DFT results

formula & space group & theory & remark & net magnetization [μB/atom] \\
\hline
K$_{3}$TaTe$_{4}$ & Cmc2$_{1}$, no. 36 & PBE & - & 0.00 \\
Cs$_{3}$KBeSe$_{3}$ & P31c, no. 159 & r2SCAN+rVV10 & - & 0.00 \\
K$_{4}$Sn & Im$\bar{3}$m, no. 229 & r2SCAN+rVV10 & - & 0.00 \\
HoTaOsIr & F$\bar{4}$3m, no. 216 & PBE & 4f moments left out & 0.00 \\
Cs6Fe4O9 & P1 & r2SCAN+rVV10 & - & 0.00 \\
AgAs & P212121 & r2SCAN+rVV10 & - & 0.00 \\
MgMnNiGa & F$\bar{4}$3m, no. 216 & r2SCAN & - & 1.01 \\
BiCdO2Br & Cmcm & r2SCAN & - & 0.00 \\
KCuSe & Cmcm, no. 63 & r2SCAN+rVV10 & - & 0.00 \\
LuY$_{2}$H$_{4}$ & R$\bar{3}$m, no. 166 & r2SCAN & - & 0.00 \\
Tl$_{2}$AgCoF$_{6}$ & Fm$\bar{3}$m, no. 225 & r2SCAN+rVV10 & - & 0.00 \\
Na$_{2}$MnBi$_{2}$ & Ibam, no. 72 & r2SCAN & - & 0.60 \\